Simulation summary

Compound & Symmetry & Case & Functional & Work function [eV] \\
\hline
Mn5Fe5Ga2 & C2/m & (311) surface & DFT (r2SCAN) & 4.59 \\
La3Pt4Zn4 & Immm & (001) surface & DFT (r2SCAN) & 3.52 \\